Simulation summary

rhombohedral perovskite NbKO3 / the study of doping limits (r2SCAN, against HSE06's band edges) / E_pin(p-type) − E_VBM: 1.16 eV / n-type pinning energy below the CBM: -0.81 eV
Mg10Cd4SnTe16 [Pma2] / r2SCAN+rVV10 / shear modulus: 13 GPa / modulus of elasticity in tension: 35 GPa
monoclinic Ta32Se5S8 [C2/m] / r2SCAN+rVV10 / E_f: -0.5 eV atom⁻¹
hexagonal Zr3AlN2(10-12) surface [P63/mmc] / r2SCAN / E_vac − E_F: 3.3 eV
cubic MgCa3O [Pm-3m] / r2SCAN / E_f: -1.2 eV atom⁻¹
NiAl2O [P-4m2] / r2SCAN / largest atom-resolved magnetic moment: 0.08 μB / net magnetization: 0.01 T / magnitude of the spin polarization at the Fermi level: 26 % / energy by which FM order is favored over the best competing order: 4.8 meV per magnetic atom
tetragonal MgGeP2 [I-42d] / r2SCAN with spin-orbit coupling / r2SCAN Rashba fraction of the CBM spin texture: 0.00 % / uniaxial spin fraction at the CB edge (r2SCAN): 50 % / overall weight of one spin axis in the CB-edge spin texture with the r2SCAN meta-GGA: 50 % / valence-band-edge valley splitting calculated with r²SCAN: 0.000 meV
hexagonal Nb2Zr7N10 [P63/mmc] / PBEsol / mean atomic volume: 12 Å³/atom
monoclinic Nb4Cu5O12 [C2/m] / r2SCAN / bulk modulus B_0: 120 GPa
monoclinic Na2CS3(11-2) surface [C2/c] / r2SCAN+rVV10 / specific surface energy: 0.3 J m⁻²
monoclinic CdCu15LaSr39O64 [C2] / r2SCAN+U / ρ_calc: 5.48 g/cm^3 / formation energy with respect to competing phases: 48 meV atom⁻¹
orthorhombic ordered In0.5GaAl0.5O3 [Pna21] / r2SCAN+rVV10 / shear modulus: 78 GPa / modulus of elasticity in tension: 206 GPa
tetragonal SnLa2O2 [I4/mmm] / r2SCAN+rVV10 / net magnetic moment μ: 0.0 μB/atom
Nd28C2O41 [P-3], neutral Nd vacancy, Nd-rich / r2SCAN / energy of formation: 6.1 eV
tetragonal Bi2ThCa(110) surface [P4/mmm] / r2SCAN / E_vac − E_F: 4.1 eV
tetragonal RhLiGeO4 [P4122] / HSE06 / E_f: -1.6 eV atom⁻¹